DFT results

GeSiP2 (space group #8), isolated sheet, 3 layers; PBE+D3(BJ) (remark: doubtful); EA 4.38 eV
InAl2N3(11-20) (space group #156), 8.1 Å film; HSE06@PBE; computed E_gap 2.13 eV
distrontium cuprate (Sr2CuO3) (space group #71), (001) face, 19.1 Å film; PBE; γ_surf 0.58 J/m²
In5AlAs6 (space group P1), neutral In vacancy (site 2 of 5), 36-atom cell, from the pure elements; r2SCAN+D4 (remark: doubtful: it includes the strain energy of another functional's geometry); formation enthalpy 4.06 eV